| Compound | Space group | System | Method | Remark | Isotropic component of the germanium-73 hyperfine tensor [MHz] | ⁷³Ge axial hyperfine parameter b (defined by A∥ = a + 2b) [MHz] |
|---|---|---|---|---|---|---|
| diamond-cubic germanium | - | substitutional Co, at the measured lattice, charge 0, spin 1/2, about C3v symmetry, nucleus: Ge with 1 Co at 2.35 Å and 3 Ge at 2.45 Å, 2.35 Å from the atom with the most spin | hybrid DFT (HSE06) | may be spin-contaminated; the isotropic part lacks core polarization | -33.6 | 0.33 |
| zinc-blende Si0.5Ge0.5 | F-43m | Cd at the Si position, an ordered alloy, charge -1, spin 1/2, about Cs symmetry, nucleus: Ge with 4 Si at 2.39 to 2.40 Å, 3.79 Å from the atom with the most spin | r2SCAN on HSE06 geometries | sensitive to the k-mesh; the isotropic part lacks core polarization | -7.03 | -1.97 |